DFT results

- S2 Se1 Zn3 (space group I-4m2, no. 119), In incorporated on the Zn sublattice (next to 4 S), 1 out of 15: DFT-r2SCAN lattice parameter a 3.919 Å, unit cell dimension c 16.57 Å, ⟨d⟩ from the doped site to its 4 NNs 2.642 Å, lattice volume change on a per-atom basis 3.043 %
- CmO2 (111) (space group Fm-3m, no. 225), 9.3 Å thick film: DFT-PBEsol magnetic moment 2.00 Bohr magnetons per atom
- Al3AsSb2 (space group P63mc), (10-10) surface, 11.0 Å film: MGGAC valence band maximum below the vacuum level 5.46 eV
- Fe2IrAl3 (space group P4/mmm), (110) surface, 6.2 Å film: PBEsol+DMFT calculated bandgap energy 0.00 eV
- HfSi2C3 (space group Imm2): DFT-HSE06 E_form -0.12 eV per atom
- Se8 Si1 V4 (001) (space group F-43m, no. 216), 10.0 Å thick film: DFT-PBEsol E_surf 0.35 J/m²
- Fe5Co6Si (space group Immm), (001) surface, 5.9 Å film: DFT-r2SCAN E_surf 2.81 J/m²
- Sn2 Sr5 (001) (space group C2/c, no. 15), 4.2 Å thick film: DFT-r2SCAN E_vac − E_CBM 2.02 eV
- IrZn2Ge (space group P63/mmc), (0001) surface, 4.1 Å film: v2-sregTM density of states N(E) averaged over approximately E_F ± 0.2 eV 0.208 states/eV per atom
- γ′-Ni3Al (space group Pm-3m, no. 221): vdW-DF2 (remark: doubtful: it includes the strain energy of another functional's geometry) E_form -0.36 eV per atom [measured: formation enthalpy -153.1 kJ/mol]
- Cd3 Mg3 S2 Se4 (space group P3m1, no. 156), Cl incorporated on the S sublattice (next to 4 Mg), 1 out of 8: DFT-r2SCAN (remark: doubtful: the moment doesn't fit the electron count, so bands are partly filled on this k-mesh) net spin magnetization integrated over the cell 0.529 Bohr magnetons, largest on-site spin moment 0.018 Bohr magnetons
- Cd1 Se2 Te2 Zn3 (11-20) (space group P3m1, no. 156), 8.4 Å thick film: r²SCAN+D3(BJ)-ATM valence band maximum below the vacuum level 5.71 eV
- Pd3 Ru3 Ta2 (space group Pmmm, no. 47), Zn incorporated on the Pd sublattice (next to 2 Pd, 6 Ru and 4 Ta), 1 out of 12: DFT-HSE06 density of states N(E) averaged over approximately E_F ± 0.4 eV 0.466 states/eV per atom
- In5 Ir2, film with its surfaces parallel to the (001) planes, thickness ≈ 11 Å, La substituted for the outermost In: DFT-PBEsol work function φ 4.11 eV
- Ca6Pt5Ag, (010) film, about 7 Å thick ({110} on the underlying cubic axes), with Sr for the outermost Ca: DFT-PBEsol work function φ 2.55 eV
- Al1 Au3 Ga2 (001) (space group Pmmn, no. 59), 15.7 Å thick film: r²SCAN+SOC density of states N(E) averaged over approximately E_F ± 0.2 eV 0.279 states/eV per atom